When K2CaBr4 (C2/m) is calculated with PET-OMat-S (machine-learned potential) (remark: without LO-TO splitting), the highest phonon wavenumber at q = 0 (without LO–TO splitting) is 199 cm-1.
We ran r²SCAN on In3Ga2Te3Se2 (I4/mmm) (remark: without LO-TO splitting) and found that its highest phonon wavenumber at q = 0 (without LO–TO splitting) is 141 cm-1.
When monoclinic ThLi₂K₂S₄ (C2/m, no. 12) is calculated with PBEsol (remark: without LO-TO splitting), the highest phonon wavenumber at q = 0 (without LO–TO splitting) is 408 cm-1.
We ran PBEsol on monoclinic Sn₃Pd₂Sr₃ (C2/m, no. 12) (remark: without LO-TO splitting) and found that its highest phonon wavenumber at q = 0 (without LO–TO splitting) is 202 cm-1.
When tetragonal Cu₂Pd₃V (P4/mmm, no. 123) is calculated with PBEsol (remark: without LO-TO splitting), the highest phonon wavenumber at q = 0 (without LO–TO splitting) is 275 cm-1.
When Mn4FePtNi4 (P4/m) is calculated with PET-OMat-S (machine-learned potential) (remark: without LO-TO splitting), the highest phonon wavenumber at q = 0 (without LO–TO splitting) is 268 cm-1.
We ran PET-OMat-S (machine-learned potential) on tetragonal Ga₄Cu₄Sr (I4/m, no. 87) (remark: without LO-TO splitting) and found that its highest phonon wavenumber at q = 0 (without LO–TO splitting) is 262 cm-1.
We ran PBEsol on trigonal WNbSi₂C₄ (P3m1, no. 156) (remark: without LO-TO splitting) and found that its highest phonon wavenumber at q = 0 (without LO–TO splitting) is 807 cm-1.